First-principles data

Compound  Space group  Theory  Remark  Result  observed
CuAu-ordered CuGaS2  #115  DFT (PBEsol)  -  hole mass (harmonic mean over directions) 0.288 m_e; shear modulus (Hill average) 37.35 GPa; Young's modulus (Hill average) 98.23 GPa; elastic constant C11 148.6 GPa; elastic constant C12 44.18 GPa  CuGaS2 (chalcopyrite, I-42d): hole mass = 0.69 m_e
Na2Li2Ca4SbAsP2  Pm  DFT (r2SCAN)  -  hole mass (harmonic mean over directions) 1.072 m_e; highest zone-centre vibration of the computed cell 330.1 cm⁻¹; energy of mixing from NaLiCa2AsP and NaLiCa2SbP in the Pm structure 1.854 meV/atom  -
rhombohedral Ba2GeI6  #166  optB88-vdW  -  hole mass (harmonic mean over directions) 1.465 m_e; shear modulus (Hill average) 6.92 GPa; Young's modulus (Hill average) 18.44 GPa; elastic constant C11 28.34 GPa; elastic constant C12 12.67 GPa  -
tetragonal Ba2Mg4P2SbAs  #107  LAK  -  hole mass (harmonic mean over directions) 0.528 m_e  -
cubic Zn2SiS4  #227  DFT (PBEsol)  -  hole mass (harmonic mean over directions) 0.496 m_e; shear modulus (Hill average) 36.76 GPa; Young's modulus (Hill average) 97.64 GPa; elastic constant C11 125.0 GPa; elastic constant C12 79.48 GPa; elastic constant C44 50.72 GPa  -
monoclinic SrPb5S6  #12  DFT (PBEsol)  -  hole mass (harmonic mean over directions) 0.314 m_e; shear modulus (Hill average) 31.50 GPa; Young's modulus (Hill average) 80.20 GPa; Poisson's ratio (Hill average) 0.273; longitudinal speed of sound in a polycrystal 3.791 km/s  -
orthorhombic Rb2NaLiZn2Se4  #21  vdW-DF2  doubtful  hole mass (harmonic mean over directions) 1.201 m_e  -
monoclinic LiScCl4  #10  DFT (r2SCAN)  doubtful  hole mass (harmonic mean over directions) 2.152 m_e  -